Calculated properties

Q: What does r2SCAN meta-GGA give for trigonal InNTiZr (P3̄m1)?
A: The avg. Bader charge (Zr) is 1.42 e, the avg. Bader charge (Ti) is 1.43 e, the avg. Bader charge (In) is -0.88 e and the avg. Bader charge (N) is -1.96 e.

Task: estimate the r2SCAN meta-GGA result for hexagonal CoCuP₂Sr₂ (P6̄m2).
Answer: nearest-neighbour bond length d(Co–P) 2.35 Å, nearest-neighbour bond length d(Cu–P) 2.35 Å and nearest-neighbour bond length d(Sr–Cu) 3.18 Å